DFT results

Calculations on a (001)-oriented film of AuO2 (approximately 7 Å thick, with Ag on the outermost Au sites) with PBE+D3(BJ) yield a density of states within about 0.2 eV of the Fermi level of 1.476 states/eV per atom. With SevenNet-l3i5 (machine-learned potential), we obtain for a neutral O interstitial in B1 ZrN (32-atom host supercell, Zr-rich regime) a formation energy of -0.40 eV.